Computed values

PET-OMat-S (machine-learned potential) gives MoPt2-type VNi₂ a shear modulus (Hill average) of 80.51 GPa, a Young's modulus (Hill average) of 212.8 GPa, a Poisson's ratio (Hill average) of 0.322, a longitudinal speed of sound in a polycrystal of 6.124 km/s, a transverse speed of sound in a polycrystal of 3.141 km/s and an elastic Debye temperature of 465.1 K. SevenNet-0 (machine-learned potential) gives Zr₄C₃S (Cmmm) a shear modulus (Hill average) of 121.1 GPa, a Young's modulus (Hill average) of 306.7 GPa, a highest zone-centre vibration of the computed cell of 563.2 cm⁻¹, a Poisson's ratio (Hill average) of 0.267, a longitudinal speed of sound in a polycrystal of 7.766 km/s and a transverse speed of sound in a polycrystal of 4.380 km/s. MACE-MPA-0 (machine-learned potential) predicts that YNi2SiGe (P4/nmm) (1 + 1 superlattice) has a shear modulus (Hill average) of 56.35 GPa, a Young's modulus (Hill average) of 146.4 GPa, an elastic constant C11 of 206.0 GPa, an elastic constant C12 of 59.79 GPa, an elastic constant C13 of 99.74 GPa and an elastic constant C33 of 162.4 GPa. MACE-MPA-0 (machine-learned potential) predicts that BaSrCaIn2Sb4 (Cm) (1 + 1 superlattice) has a shear modulus (Hill average) of 11.62 GPa, a Young's modulus (Hill average) of 30.60 GPa, a highest zone-centre vibration of the computed cell of 168.2 cm⁻¹, a Poisson's ratio (Hill average) of 0.316, a longitudinal speed of sound in a polycrystal of 2.843 km/s and a transverse speed of sound in a polycrystal of 1.473 km/s. PET-OMat-S (machine-learned potential) predicts that Hf2Ti2In2AlGa (Pmm2) (1 + 1 superlattice) has a shear modulus (Hill average) of 51.88 GPa, a Young's modulus (Hill average) of 132.7 GPa, a Poisson's ratio (Hill average) of 0.279, a longitudinal speed of sound in a polycrystal of 4.448 km/s, a transverse speed of sound in a polycrystal of 2.464 km/s and an elastic Debye temperature of 306.7 K. PET-MAD-S 1.6 (machine-learned potential) predicts that TiRh₄Zn₂Al (P4/mmm) has a shear modulus (Hill average) of 91.82 GPa, a Young's modulus (Hill average) of 234.8 GPa, an elastic constant C11 of 305.5 GPa, an elastic constant C12 of 92.66 GPa, an elastic constant C13 of 128.7 GPa and an elastic constant C33 of 279.7 GPa. PET-OMat-S (machine-learned potential) predicts that Zn4S2TeSe (P2221) (2 + 2 superlattice) has a shear modulus (Hill average) of 27.95 GPa, a Young's modulus (Hill average) of 72.10 GPa, a Poisson's ratio (Hill average) of 0.290, a longitudinal speed of sound in a polycrystal of 4.450 km/s, a transverse speed of sound in a polycrystal of 2.421 km/s and an elastic Debye temperature of 282.1 K. DFT (PBEsol) gives ordered MnCo₂Si₀.₅Ge₀.₅ (P4/nmm) (2/2 superlattice) a shear modulus (Hill average) of 112.1 GPa, a Young's modulus (Hill average) of 290.3 GPa, a Poisson's ratio (Hill average) of 0.294, a longitudinal speed of sound in a polycrystal of 6.766 km/s, a transverse speed of sound in a polycrystal of 3.652 km/s and an elastic Debye temperature of 545.4 K. PET-OMat-S (machine-learned potential) gives Fe₂Ni₅Pd₅ (Pmmm) (1/1 superlattice) a shear modulus (Hill average) of 74.32 GPa, a Young's modulus (Hill average) of 190.6 GPa, a Poisson's ratio (Hill average) of 0.282, a longitudinal speed of sound in a polycrystal of 4.948 km/s, a transverse speed of sound in a polycrystal of 2.725 km/s and an elastic Debye temperature of 385.0 K. PET-OMAD-S (machine-learned potential) gives Ca₄AgAuN₂ (C2/m) (2/2 superlattice) a shear modulus (Hill average) of 33.15 GPa, a Young's modulus (Hill average) of 83.19 GPa, a Poisson's ratio (Hill average) of 0.255, a longitudinal speed of sound in a polycrystal of 4.363 km/s, a transverse speed of sound in a polycrystal of 2.503 km/s and an elastic Debye temperature of 308.3 K. PET-OMat-S (machine-learned potential) predicts that FeMoCoPt (P4/mmm) (2/2 superlattice) has a shear modulus (Hill average) of 87.13 GPa, a Young's modulus (Hill average) of 227.6 GPa, a Poisson's ratio (Hill average) of 0.306, a longitudinal speed of sound in a polycrystal of 4.992 km/s, a transverse speed of sound in a polycrystal of 2.638 km/s and an elastic Debye temperature of 369.1 K. PET-OMat-S (machine-learned potential) predicts that ordered NbSe₀.₅S₀.₅ (Pmm2) (1/1 superlattice) has a shear modulus (Hill average) of 71.77 GPa, a Young's modulus (Hill average) of 183.9 GPa, a Poisson's ratio (Hill average) of 0.281, a longitudinal speed of sound in a polycrystal of 5.707 km/s, a transverse speed of sound in a polycrystal of 3.149 km/s and an elastic Debye temperature of 406.1 K.